β-gallia (C2/m, monoclinic), Ca-for-Ga substitution complexed with a Cl-for-O substitution, charge +2, spin 1, on the Ga site with 4 O at a mean 1.84 Å and the O site with 3 Ga at a mean 1.91 Å, about C1 symmetry, nucleus: Ga with 6 O at 1.88 to 2.07 Å, 3.89 Å from the atom with the most spin; PBEsol on HSE06 geometries (remark: the isotropic part lacks core polarization); ⁶⁹Ga isotropic hyperfine coupling -35.4 MHz; ⁶⁹Ga anisotropic hyperfine parameter b (A∥ = a + 2b) -0.31 MHz
alpha-gallium(III) nitride, B-for-Ga substitution complexed with the F interstitial, charge 0, spin 1/2, about Cs symmetry, nucleus: Ga with 4 N at 1.94 to 1.96 Å, 2.97 Å from the atom with the most spin, mean of 2 alike; PBEsol on HSE06 geometries (remark: the isotropic part lacks core polarization); ⁶⁹Ga isotropic hyperfine coupling -1.39 MHz; ⁶⁹Ga anisotropic hyperfine parameter b (A∥ = a + 2b) 0.70 MHz